First-principles data

transition-state theory on rev-vdW-DF2//r²SCAN+rVV10 run on amorphous HfO2 surface with an OH density of 6.7 nm⁻², reaction O-H* + HfCl4 → O-HfCl3* + HCl at a full inhibitor layer of 1,2,4-triazole (bound by triazole + OH* → C2H2N3* + H2O; 4.2 per nm²), less one molecule per cell,, 10 Pa gas pressure, 1.19 nm² cell (remark: not checked against measurements; an unconfirmed saddle; one patch of a glass that a learned potential made; with estimated vibrations) finished: E_a(from adsorbed state, 250 °C) in the Arrhenius rate law = 1.20 eV, log10 of the rate constant from the adsorbed state in s⁻¹ at 250 °C = 1.5, decadic logarithm of the reaction probability per incident molecule at 250 °C = -4.2